crystal, space group, theory, result
monoclinic Bi2MgPtO6, P2_1/c, r²SCAN, lattice vibrational free energy at 50 K 59 meV/atom; lattice vibrational free energy at 100 K 56 meV/atom; lattice vibrational free energy at 200 K 45 meV/atom; lattice vibrational free energy at 298 K 26 meV/atom; lattice vibrational free energy at 600 K -70 meV/atom; lattice vibrational free energy at 1000 K -254 meV/atom
orthorhombic BaPt2Al5, Immm, r²SCAN, electrical resistivity along the a axis at 300 K 18 μΩ-cm; electrical resistivity along the b axis at 300 K 35 μΩ-cm; electrical resistivity along the c axis at 300 K 41 μΩ-cm